First-principles data

| crystal | space group | system | method | remark | theoretical bandgap [eV] |
|---|---|---|---|---|---|
| NOTi10 | P-1 | under uniaxial strain of +2% in the [001] direction, other dimensions fixed | HSE | - | 0.0 |
| TaMnCoAl | F-43m | +2.4% biaxial strain in the (110) plane | HSE03 | - | 1.0 |
| MoN2Zr | P-6m2 | - | GGA-PBEsol | - | 0.0 |
| CoW2 | Cmcm | - | r²SCAN | - | 0.0 |
| xenon(IV) fluoride (XeF4) | I4/m | pressure: 4 GPa | DD-r²SCANH | - | 7.0 |
| Ge3O8Sn5 | I4mm | - | revPBE0 | - | 1.7 |
| ClSSc | Pmmn | - | HSE06+D3 | - | 3.2 |
| C5H8F4N2O | C2/c | - | DFT-LDA | - | 4.0 |
| CH7N7O4 | Pc | (001) biaxial strain, ε = +2.4% | HSE06+D3(BJ) | - | 3.9 |
| PdS2Tl2 | Cmc21 | constrained to the K2PdS2 lattice | PBE0 | - | 1.2 |
| AsCa4K4P3 | Pmm2 | - | BEEF-vdW | - | 1.7 |
| FeCuSi | Cmcm | at 16 GPa | HISS | - | 0.0 |
| C4Cr2NbTa | Imma | Imma ordered phase, 62% dissimilar pairs | HISS | not the ground state | 0.0 |
| CoIrSr | Imma | - | GGA-PBEsol | - | 0.0 |
| Au6SbTa | P4/mmm | - | HSE12s | - | 0.0 |
| CoCrTa2 | P4/mmm | - | vdW-DF | - | 0.0 |